Simulation summary

gas-phase dissociation Fe(CO)4(NCMe) → Fe(CO)4 + MeCN, NCMe: acetonitrile by B2GP-PLYP-D3(BJ)//ωB97X-D3(BJ) (remark: not checked against measurements; the double hybrid and the other functionals disagree; a ground state's spin is unsure; spin-contaminated) → bond dissociation energy at 0 K 2.40 eV
triply charged cation [Sc(H2O)7]³⁺ in water, capped octahedral, singlet by B3LYP-D4/C-PCM with no outer waters → shortest bond length from Sc to water 2.160 Å, longest bond length from Sc to water 2.212 Å
Al3Sc, type-B ledge (close-packed, with a triangular microfacet as its riser) on the (111)-oriented surface, L12 structure, unreconstructed, one layer high, from the vicinal (332) surface with terraces 13.3 Å wide, second lowest-energy edge termination in PBEsol at midway chemical potentials, whose least coordinated atom is Sc with 7 neighbours, with 0.33 more Sc atoms per period than the crystal and its terraces would have by LDA on rescaled PBEsol geometries (remark: the same calculation in r2SCAN+rVV10 missed its lab check) → step formation energy per period (chemical potentials midway between the pure elements' limits) 652 meV, step formation energy per length (chemical potentials midway between the pure elements' limits) 114.1 meV/Å, step formation energy per period (Al-rich, at pure Al's chemical potential) 984 meV, step formation energy per period (Sc-rich, at pure Sc's chemical potential) 320 meV
a-Ga2O3, Ga atom (neighbours O at 1.82, 1.87, 1.87 and 1.89 Å; nearest metal Ga at 2.82 Å; 2.04 Å from the defect) at an O vacancy (charge +1; the missing O was bonded to 3 Ga; nearest metals Ga at 1.9 Å, Ga at 2.0 Å, Ga at 2.2 Å, Ga at 3.1 Å and Ga at 3.3 Å) by HSE06 on r2SCAN geometries (remark: not checked against measurements; a learned potential made the glass; this method's Ga and In couplings were 30 to 70% too small in two measured radicals; the isotropic part lacks core polarization; this form is never the stable one in HSE06) → isotropic ⁶⁹Ga hyperfine coupling 132 MHz, principal ⁶⁹Ga hyperfine value (smallest in size) 123 MHz, principal ⁶⁹Ga hyperfine value (middle in size) 124 MHz, principal ⁶⁹Ga hyperfine value (largest in size) 150 MHz
benzene adsorbed on bare Ge(100), with buckled dimers (p(2×2)), coverage 0.78 per nm², intact by r2SCAN+rVV10 → shortest bond from adsorbate C to surface Ge 2.06 Å, largest change in C-C bond length on adsorption 0.095 Å
the reaction PtCl2(CO)2* + H* → PtCl(CO)2* + HCl* on Si-terminated PtSi(011) (axes b < a < c) by harmonic transition-state theory on rev-vdW-DF2 (remark: this method missed its lab check on barriers; a bond is so stretched that an adsorbate may be little more than its pieces; further bonds break past the saddle) → log10 of the backward rate constant in s⁻¹ (300 °C, per site at unit coverages) 11.1
gas-phase dissociative electron attachment e⁻ + InMe(NMe2) → In(NMe2) + CH3⁻ by r2SCAN-D4//ωB97X-D3(BJ) (remark: not checked against measurements) → thermochemical threshold energy at 0 K 0.88 eV
bare NiAl(110), surface Al atom (bonded to 6 Ni and 4 Al, and to Cl of the adsorbate; level with the adsorbate-free surface's top heavy atom; one of 2 alike) beside reacted SOCl2 (split into OS (on Al and Ni) and 2 × Cl (on Al and Ni)), coverage 1.08 per nm² by RPBE ΔSCF on r2SCAN+rVV10 geometries (remark: its lab check passed, but had no case like this; other products may be lower) → core-level Al 2p3/2 binding-energy shift (relative to the substrate's own line) 0.15 eV
gaseous SiF2Br, name: bromodifluorosilyl radical by ωB97M-V//ωB97X-D3(BJ) → Si 3s share of the orbital emptied by vertical ionization 32 %, Si 3p share of the orbital emptied by vertical ionization 28 %, Br 4p share of the orbital emptied by vertical ionization 22 %, F 2p share of the orbital emptied by vertical ionization 13 %, share of the orbital emptied by vertical ionization that lies outside the free atoms' occupied shells 6 %, root-mean-square radius of the orbital emptied by vertical ionization 1.7 Å
elementary step Rh(CH2CHCH2)* → Rh* + CH2CHCH2* on the Al/Rh-terminated RhAl(110) slab by RPBE//rev-vdW-DF2 (remark: this method puts whole depositions too far uphill) → reaction energy (each species adsorbed separately) 0.49 eV
decomposition of the HCl adsorbate to Cl and H adatoms on copper (111) by harmonic transition-state theory on r2SCAN+rVV10//rev-vdW-DF2 (remark: the same calculation in rev-vdW-DF2 missed its lab check on barriers) → log10 of the forward rate constant in s⁻¹ (200 °C) 11.7, log10 of the forward rate constant in s⁻¹ (300 °C) 11.7, log10 of the forward rate constant in s⁻¹ (400 °C) 11.8, log10 of the backward rate constant in s⁻¹ (300 °C, per site at unit coverages) 0.6, log10 of the reaction probability per collision from the gas (300 °C) -0.2
vacant O site near the boundary between non-crystalline HfO2 and non-crystalline InGaZnO4, 6.5 Å into the amorphous InGaZnO4 from interface 2, at a site bonded to 1 Ga + 1 In + 1 Zn, Fermi level at the VBM of amorphous InGaZnO4, against O2 molecules by HISS (remark: one site in one model; not checked against measurements) → formation energy (charge +1) 2.16 eV, formation energy (charge 0) 4.44 eV